With transition-state theory on rev-vdW-DF2//r2SCAN+rVV10 (no better than guessing on published processes), we obtain for the initial uptake of bis(ethylcyclopentadienyl)ruthenium after the inhibitor aniline (100 Pa; a full layer wherever it stays) on bare Mo(110) versus methylated amorphous SiO2 (a model of SiOCH), with 2.8 Si-CH3 and 1.4 OH per nm² (precursor at 10 Pa) (remark: this method missed its lab check on sticking probabilities; first steps on ideal surfaces, not a film's selectivity; one patch of a glass that a learned potential made; the limits are for a further step that takes 1 s or no time; the slab may have a lower form; this approach missed its lab check on selectivity; uptake on SiOCH is rough) a lower estimate of log10 of the relative uptake rate, Mo(110) vs. SiOCH, at T = 150 °C of -17.5, a lower estimate of log10 of the relative uptake rate, Mo(110) vs. SiOCH, at T = 250 °C of -12.9, a lower estimate of log10 of the relative uptake rate, Mo(110) vs. SiOCH, at T = 350 °C of -11.5, an upper limit of log10 of the uptake rate on Mo(110) over that on SiOCH at 150 °C of -3.3, an upper limit of log10 of the uptake rate on Mo(110) over that on SiOCH at 250 °C of -3.7 and an upper limit of log10 of the uptake rate on Mo(110) over that on SiOCH at 350 °C of -3.8.